Ca3Ga3SbSi2O14 [P321], electrons / r²SCAN with spin–orbit coupling / Seebeck coefficient at 300 K (doping 1e+18 per cm³) -394 μV/K / Seebeck coefficient at 300 K (doping 1e+19 per cm³) -204 μV/K / Seebeck coefficient at 300 K (doping 1e+20 per cm³) -64 μV/K
SmRh3C [Pm-3m], valence-band holes / r²SCAN with spin–orbit coupling (remark: The undoped crystal's own electrons and holes change the coefficient by 10 μV/K or more up to 10²⁰ per cm³ at 300 K, up to 10²¹ at 600 K and up to 10²¹ at 900 K, and the second set's often at heavier doping and lower temperature too. Those values, of which some even have their sign reversed, hang on the overlap, and on giving electrons and holes the same relaxation time. r2SCAN can close a real gap. In the DFT code and without spin-orbit coupling, HSE06 gives these bands no gap) / Seebeck coefficient at 300 K (doping 1e+18 per cm³) -8 μV/K / Seebeck coefficient at 300 K (doping 1e+19 per cm³) -8 μV/K / Seebeck coefficient at 300 K (doping 1e+20 per cm³) -7 μV/K / Seebeck coefficient at 300 K (doping 1e+21 per cm³) -2 μV/K
ordered Mg0.5Hg0.5Se [Pmn21], valence-band holes / HSE06 with spin–orbit coupling / Seebeck coefficient at 300 K (doping 1e+18 per cm³) 521 μV/K / Seebeck coefficient at 300 K (doping 1e+19 per cm³) 323 μV/K / Seebeck coefficient at 300 K (doping 1e+20 per cm³) 131 μV/K / Seebeck coefficient at 300 K (doping 1e+21 per cm³) 29 μV/K
C5A3 (pentacalcium trialuminate), electrons as charge carriers / r²SCAN with spin–orbit coupling / Seebeck coefficient at 300 K (doping 1e+18 per cm³) -390 μV/K / Seebeck coefficient at 300 K (doping 1e+19 per cm³) -201 μV/K / Seebeck coefficient at 300 K (doping 1e+20 per cm³) -62 μV/K
Rb2ZnH4 [Pnma], electrons / r²SCAN with spin–orbit coupling / Seebeck coefficient at 300 K (doping 1e+18 per cm³) -564 μV/K / Seebeck coefficient at 300 K (doping 1e+19 per cm³) -368 μV/K / Seebeck coefficient at 300 K (doping 1e+20 per cm³) -186 μV/K / Seebeck coefficient at 300 K (doping 1e+21 per cm³) -49 μV/K
kalicinite (potassium bicarbonate), valence-band holes / r²SCAN with spin–orbit coupling (remark: The holes are so heavy that they may hop rather than move in bands, which the calculation assumes) / Seebeck coefficient at 300 K (doping 1e+18 per cm³) 714 μV/K / Seebeck coefficient at 300 K (doping 1e+19 per cm³) 515 μV/K / Seebeck coefficient at 300 K (doping 1e+20 per cm³) 318 μV/K / Seebeck coefficient at 300 K (doping 1e+21 per cm³) 129 μV/K
BaGaTaO5 [C2/c], valence-band holes / HSE06 with spin–orbit coupling / Seebeck coefficient at 300 K (doping 1e+18 per cm³) 708 μV/K / Seebeck coefficient at 300 K (doping 1e+19 per cm³) 510 μV/K / Seebeck coefficient at 300 K (doping 1e+20 per cm³) 313 μV/K / Seebeck coefficient at 300 K (doping 1e+21 per cm³) 124 μV/K
Sr2CaBN3 [P4/mmm], valence-band holes / HSE06 with spin–orbit coupling / Seebeck coefficient at 300 K (doping 1e+18 per cm³) 598 μV/K / Seebeck coefficient at 300 K (doping 1e+19 per cm³) 400 μV/K / Seebeck coefficient at 300 K (doping 1e+20 per cm³) 207 μV/K / Seebeck coefficient at 300 K (doping 1e+21 per cm³) 43 μV/K
Ba5Zn2(BO3)4F2 [C2/c], valence-band holes / r²SCAN with spin–orbit coupling (remark: The holes are so heavy that they may hop rather than move in bands, which the calculation assumes) / Seebeck coefficient at 300 K (doping 1e+18 per cm³) 714 μV/K / Seebeck coefficient at 300 K (doping 1e+19 per cm³) 515 μV/K / Seebeck coefficient at 300 K (doping 1e+20 per cm³) 317 μV/K / Seebeck coefficient at 300 K (doping 1e+21 per cm³) 114 μV/K
Sr2ZnN2 [I4/mmm], holes / HSE06 with spin–orbit coupling / Seebeck coefficient at 300 K (doping 1e+18 per cm³) 600 μV/K / Seebeck coefficient at 300 K (doping 1e+19 per cm³) 403 μV/K / Seebeck coefficient at 300 K (doping 1e+20 per cm³) 218 μV/K / Seebeck coefficient at 300 K (doping 1e+21 per cm³) 70 μV/K
ZnAlPS [R3m], valence-band holes / HSE06 with spin–orbit coupling / Seebeck coefficient at 300 K (doping 1e+18 per cm³) 525 μV/K / Seebeck coefficient at 300 K (doping 1e+19 per cm³) 332 μV/K / Seebeck coefficient at 300 K (doping 1e+20 per cm³) 162 μV/K / Seebeck coefficient at 300 K (doping 1e+21 per cm³) 46 μV/K
NaNbN2 [R-3m], electrons as charge carriers / r²SCAN with spin–orbit coupling (remark: The undoped crystal's own electrons and holes change the coefficient by 10 μV/K or more up to 10¹⁸ per cm³ at 900 K, and the second set's often at heavier doping and lower temperature too. Those values hang on the gap, and on giving electrons and holes the same relaxation time. r2SCAN usually makes a gap too narrow. HSE06 gives these bands a gap of 1.88 eV) / Seebeck coefficient at 300 K (doping 1e+18 per cm³) -554 μV/K / Seebeck coefficient at 300 K (doping 1e+19 per cm³) -357 μV/K / Seebeck coefficient at 300 K (doping 1e+20 per cm³) -172 μV/K / Seebeck coefficient at 300 K (doping 1e+21 per cm³) -57 μV/K
In2AsP [P-4m2], holes / HSE06 with spin–orbit coupling / Seebeck coefficient at 300 K (doping 1e+18 per cm³) 452 μV/K / Seebeck coefficient at 300 K (doping 1e+19 per cm³) 262 μV/K / Seebeck coefficient at 300 K (doping 1e+20 per cm³) 111 μV/K / Seebeck coefficient at 300 K (doping 1e+21 per cm³) 42 μV/K
InAsSe3 [C2/m], valence-band holes / HSE06 with spin–orbit coupling / Seebeck coefficient at 300 K (doping 1e+18 per cm³) 604 μV/K / Seebeck coefficient at 300 K (doping 1e+19 per cm³) 405 μV/K / Seebeck coefficient at 300 K (doping 1e+20 per cm³) 204 μV/K / Seebeck coefficient at 300 K (doping 1e+21 per cm³) 36 μV/K
strontium zinc oxide [Pnma], electrons as charge carriers / r²SCAN with spin–orbit coupling / Seebeck coefficient at 300 K (doping 1e+18 per cm³) -356 μV/K / Seebeck coefficient at 300 K (doping 1e+19 per cm³) -171 μV/K / Seebeck coefficient at 300 K (doping 1e+20 per cm³) -49 μV/K
SrAg2GeSe4 [I222], electrons / r²SCAN with spin–orbit coupling (remark: The undoped crystal's own electrons and holes change the coefficient by 10 μV/K or more up to 10¹⁹ per cm³ at 600 K and up to 10¹⁹ at 900 K, and the second set's often at heavier doping and lower temperature too. Those values hang on the gap, and on giving electrons and holes the same relaxation time. r2SCAN usually makes a gap too narrow. HSE06 gives these bands a gap of 0.73 eV) / Seebeck coefficient at 300 K (doping 1e+18 per cm³) -415 μV/K / Seebeck coefficient at 300 K (doping 1e+19 per cm³) -228 μV/K / Seebeck coefficient at 300 K (doping 1e+20 per cm³) -79 μV/K / Seebeck coefficient at 300 K (doping 1e+21 per cm³) -48 μV/K